At the r²SCAN level, the (001) face of AlFe14Ti (Cmmm, #65) shows an E_surf of 2.28 J/m^2.
According to r²SCAN, the (001) face of layered perovskite rubidium lanthanum tantalate (remark: may be polar) has an E_surf of 1.31 J/m^2.
At the r²SCAN level, the (023) face of AlHf4C2 (Cmcm, #63) shows an E_surf of 2.12 J/m^2.
At the r²SCAN level, the (100) surface of Mg7Pt2Au2 (Imm2) shows an E_surf of 1.10 J/m^2.
According to r²SCAN, the (010) face of Sc3SbTe2 (Immm, #71) has an E_surf of 0.44 J/m^2.
According to r²SCAN, the (10-12) face of In3AgSr2 (P3m1, #156) (remark: perhaps lowered by a distortion) has an E_surf of 0.54 J/m^2.
According to r²SCAN, the (121) surface of Mg5NiPt6 (Immm) has an E_surf of 1.67 J/m^2.
According to r²SCAN, the (010) face of MgLaSrSbO6 (Pc, #7) has an E_surf of 1.44 J/m^2.
At the r²SCAN level, the (110) surface of Ca2PtN2 (I4/mmm) shows an E_surf of 0.70 J/m^2.
At the r²SCAN level, the (20-23) face of GaCo3Zr2 (P63/mmc, #194) shows an E_surf of 2.11 J/m^2.
At the r2SCAN+rVV10 level, the (001) face of GaMg2AgTe4 (I-42m, #121) shows an E_surf of 0.53 J/m^2.
According to r2SCAN+rVV10, the (210) surface of Zn2Si2As3P (C2) has an E_surf of 1.00 J/m^2.
At the r2SCAN+rVV10 level, the (211) face of HgZr3O (Pm-3m, #221) shows an E_surf of 1.81 J/m^2.
According to r²SCAN, the (001) face of Ti4CO (I-4m2, #119) has an E_surf of 2.02 J/m^2.
According to r²SCAN, the (101) face of Ag5Ca2 (Ibam, #72) has an E_surf of 0.74 J/m^2.
At the r²SCAN level, the (11-1) face of GaCd2AgS4 (Cm, #8) shows an E_surf of 0.34 J/m^2.